1. EuAg₈Hg₁₅Ga₈S₃₂ (space group P4̄, no. 81): hybrid DFT (HSE06) theoretical band gap 0.47 eV
2. Ag4AuRu3(SO4)8 (space group P-1): hybrid DFT (HSE06) theoretical band gap 1.37 eV
3. BS (space group C2/m, no. 12): hybrid DFT (HSE06) theoretical band gap 3.30 eV [lab value: BS (rhombohedral (r-BS), R-3m): optical gap 3.1 eV (powder, absorption onset at 400 nm, p-type, UV-vis absorption)]
4. YPtAl (space group Pnma): hybrid DFT (HSE06) theoretical band gap 0.00 eV
5. CaSnAs (space group P4/nmm, no. 129): hybrid DFT (HSE06) theoretical band gap 0.00 eV
6. chalcopyrite ZnSnN₂ (space group I4̄2d, no. 122): r²SCAN+rVV10 theoretical band gap 0.38 eV
7. tetragonal AgInSe₂: DD-r²SCANH with spin-orbit coupling theoretical band gap 0.99 eV [lab value: band gap 1.24 eV (chalcopyrite, 300 K)]
8. SrRuSi (space group P213): hybrid DFT (HSE06) theoretical band gap 0.00 eV
9. Ca₃P₂ (space group Ia3̄, no. 206): hybrid DFT (HSE06) theoretical band gap 2.58 eV
10. ordered Sc₂Sn₀.₁₂₅Si₁.₈₇₅O₇ (space group R3̄m, no. 166): DFT (r2SCAN) theoretical band gap 4.17 eV
11. ordered CsSr₀.₅Ca₀.₅Br₃ (space group P2₁/c, no. 14): hybrid DFT (HSE06) theoretical band gap 5.74 eV
12. Y₂Al₂₅N₂₇ (space group F222, no. 22): DFT (r2SCAN) theoretical band gap 2.99 eV
13. ZrSnO₃ (space group P2₁/c, no. 14): hybrid DFT (HSE06) theoretical band gap 1.90 eV
14. LiMgB₃C₃ (space group R3̄c, no. 167): hybrid DFT (HSE06) theoretical band gap 0.34 eV
15. Al₂Te₃ (space group Cc, no. 9): r²SCAN+rVV10 theoretical band gap 1.72 eV [lab value: Al2Te3 (phase not stated): band gap 2.5 eV]
16. Zn2Sc3In5Sn2O18 (space group P-1): G0W0 with spin-orbit coupling theoretical band gap 3.80 eV
17. CaAu(BF4)F6 (space group P3): hybrid DFT (HSE06) theoretical band gap 4.52 eV
18. SrAgSeF (space group P4/nmm, no. 129): an optimally tuned hybrid with spin-orbit coupling theoretical band gap 2.59 eV
19. LaFe3Si2 (space group P6/mmm): DFT (r2SCAN) theoretical band gap 0.00 eV
20. Ta₂Fe₃Ge₂ (space group R3m, no. 160): DFT (r2SCAN) theoretical band gap 1.02 eV
21. PdSn₂ (space group F4̄3m, no. 216): DFT (r2SCAN) theoretical band gap 0.00 eV [lab value: PdSn2 (phase not stated): band gap 0 eV (a metal, no gap)]
22. Sr₃IrO₆ (space group P2₁/c, no. 14): hybrid DFT (HSE06) theoretical band gap 1.95 eV
23. LiSrLa₃ZnSb₂O₁₂ (space group R3, no. 146): hybrid DFT (HSE06) theoretical band gap 5.10 eV
24. VCrSnSb (space group P3m1): DFT (r2SCAN) theoretical band gap 0.00 eV
25. ZnGeP2 (space group P-4m2): DFT (r2SCAN) theoretical band gap 0.44 eV [lab value: ZnGeP2 (chalcopyrite, I-42d): band gap 2.2 eV (0 K, direct)]
26. SbO(PO₄) (space group C2/c, no. 15): hybrid DFT (HSE06) theoretical band gap 4.90 eV
27. Yb₂HfTa₂C₅ (space group R3̄m, no. 166): DFT (r2SCAN) theoretical band gap 0.00 eV
28. CuAu7(SeO3)8 (space group P1): optB86b-vdW theoretical band gap 0.46 eV
29. Ca3Cd2As2Se2 (space group Pnnm): hybrid DFT (HSE06) theoretical band gap 1.48 eV
30. KReN2 (space group P63/mmc): hybrid DFT (HSE06) theoretical band gap 0.30 eV
31. Tb₃Au₃Sb₄ (space group I4̄3d, no. 220): DFT (r2SCAN) (remark: 4f levels left out) theoretical band gap 0.77 eV
32. TaW₃ (space group Cmcm, no. 63): DFT (r2SCAN) theoretical band gap 0.00 eV